Calculated properties

[ωB97M-V//r²SCAN+rVV10] methylated amorphous SiO2 with 2.8 Si-CH3/nm² and 1.4 OH/nm² (model of SiOCH), reaction [C7H17NO2Si]H* + Ru(EtCp)2 → [C7H17NO2Si]Ru(EtCp)* + EtCpH (Ru(EtCp)2 = bis(ethylcyclopentadienyl)ruthenium) at a full inhibitor layer of (3-aminopropyl)triethoxysilane (bound by APTES + H* → SiC7H18NO2* + C2H6O; 0.7 per nm²), simulation cell cross-section 1.45 nm² (remark: not checked against measurements; one patch of a glass that a learned potential made; the slab may have a lower form): ΔE_rxn (separated reactants → adsorbed products) = 1.64 eV
[rev-vdW-DF2//r²SCAN+rVV10] bare Ru(0001) slab, reaction Ru(tmm)(CO)3 → Ru(tmm)(CO)2* + CO* (Ru(tmm)(CO)3 = tricarbonyl(trimethylenemethane)ruthenium) at a full inhibitor layer of 1-octanethiol (bound by OctSH → C8H17S* + ½ H2; 5.7 per nm²), less one molecule per cell,, simulation cell cross-section 1.57 nm² (remark: not checked against measurements; the inhibitors move aside, over an unknown barrier; the reference layer relaxed to a lower form): ΔE_rxn (separated reactants → adsorbed products) = -0.94 eV
[transition-state theory on ωB97M-V//r²SCAN+rVV10] a-HfO2 (6.7 OH/nm²), tris(cyclopentadienyl)lanthanum adsorbed, simulation cell cross-section 1.19 nm² (remark: not checked against measurements; one patch of a glass that a learned potential made): Arrhenius E_des for intact molecular desorption at 250 °C = 1.64 eV, log10 of the rate constant for non-dissociative desorption in s⁻¹ at 150 °C = -0.9, log10 of the rate constant for non-dissociative desorption in s⁻¹ at 250 °C = 2.8, log10 of the rate constant for non-dissociative desorption in s⁻¹ at 350 °C = 5.4, log10 of the rate constant for non-dissociative desorption in s⁻¹ at 450 °C = 7.2
[optB88-vdW//r²SCAN+rVV10] bare TiN(100) slab, reaction Mo(cht)(CO)3 → C10H7MoO3* + H* (by C-H scission, on the surface's metal atoms; Mo(cht)(CO)3 = tricarbonyl(cycloheptatriene)molybdenum) at a full inhibitor layer of trimethoxy(propyl)silane (bound by Si(nPr)(OMe)3 → SiC5H13O2* + CH3O*; 1.7 per nm²), less one molecule per cell,, simulation cell cross-section 1.78 nm² (remark: not checked against measurements; from a constrained structure, not a true saddle): transition-state energy referenced to the reactants at infinite separation = -0.07 eV, activation barrier from the adsorbed state = 1.73 eV, ΔETS, inhibited minus uninhibited surface, each at its best site = 0.38 eV
[transition-state theory on rev-vdW-DF2//r²SCAN+rVV10] (110)-oriented W with a (2×1) superstructure of O in threefold hollows (one O per two surface W atoms), reaction Ru(EtCp)2 → C14H17Ru* + H* (by C-H scission, on the surface's metal atoms; Ru(EtCp)2 = bis(ethylcyclopentadienyl)ruthenium) at a full inhibitor layer of aniline (bound by aniline → C6H6N* + ½ H2; 3.5 per nm²), less one molecule per cell,, A = 1.70 nm², P = 10 Pa (remark: not checked against measurements; with estimated vibrations): Ea(from adsorbed state, 250 °C) in the Arrhenius rate law = 1.18 eV, log10 of the rate constant from the adsorbed state in s⁻¹ at 250 °C = 2.1, log10 of the rate constant of the reverse reaction in s⁻¹ at 250 °C = 3.7, log10 of the probability of reaction per gas-surface collision at 250 °C = -7.8
[transition-state theory on r²SCAN+rVV10] bare Cu(111), reaction AlHMe2 → AlMe2* + H* (AlHMe2 = hydridodimethylaluminium) at a full inhibitor layer of aniline (bound by aniline → C6H6N* + ½ H2; 5.4 per nm²), less one molecule per cell,, 1.48 nm² cell, gas at 10 Pa (remark: not checked against measurements; assumes that the H is carried off; with estimated vibrations): log₁₀ of the net reaction rate per surface site (s⁻¹) at 150 °C, side reactions ignored = 4.5, log₁₀ of the net reaction rate per surface site (s⁻¹) at 250 °C, side reactions ignored = 4.5, log₁₀ of the net reaction rate per surface site (s⁻¹) at 350 °C, side reactions ignored = 4.4
[r²SCAN+rVV10] bare Mo(110), reaction Ru(acac)2(CO)2 → C12H13O6Ru* + H* (by C-H scission; Ru(acac)2(CO)2 = bis(acetylacetonato)dicarbonylruthenium), 1.54 nm² cell: C–H separation at the saddle point for the bond that breaks = 1.52 Å, lower bound for the imaginary normal-mode frequency of the first-order saddle point = 1095 cm^-1
[ωB97M-V//r²SCAN+rVV10] β-Si3N4(0001) with 6.0 OH and 6.0 NH per nm², carrying the product of O-H* + Ru(EtCp)(NC4H4) → O-Ru(EtCp)* + pyrrole, H2 adsorbed, simulation cell cross-section 1.50 nm² (remark: not checked against measurements; the slab has a lower form): molecular adsorption energy (negative if bound) = -0.59 eV
[transition-state theory on optB88-vdW//r²SCAN+rVV10] a-Al2O3, 7.2 OH·nm⁻², with O-Ru(C5H5)* from ruthenocene (O-H* + RuCp2 → O-Ru(C5H5)* + CpH), reaction Ru(C5H5)* + H2 → RuH* + CpH, A = 1.11 nm², P = 10 Pa (remark: not checked against measurements; a bond of the adsorbed molecule is much longer than in the gas; a lower path may exist; one patch of a glass that a learned potential made; the slab has a lower form; with estimated vibrations): log10 of the rate constant from the adsorbed state in s⁻¹ at 250 °C = 1.5
[transition-state theory on r²SCAN+rVV10] bare Co(0001) slab, reaction CoCp2 → Co(C5H5)* + C5H5* (CoCp2 = bis(cyclopentadienyl)cobalt) at a full inhibitor layer of acetic acid (bound by AcOH → C2H3O2* + ½ H2; 6.8 per nm²), less one molecule per cell,, A = 1.47 nm², P = 10 Pa (remark: not checked against measurements; a structure isn't fully relaxed; from a constrained structure, not a true saddle; its electronic state is in doubt; the final products' energy is unknown; the inhibitors move aside, over an unknown barrier; with estimated vibrations): log₁₀ of the net reaction rate per surface site (s⁻¹) at 150 °C, side reactions ignored = -42.9, log₁₀ of the net reaction rate per surface site (s⁻¹) at 250 °C, side reactions ignored = -35.0, log₁₀ of the net reaction rate per surface site (s⁻¹) at 350 °C, side reactions ignored = -29.5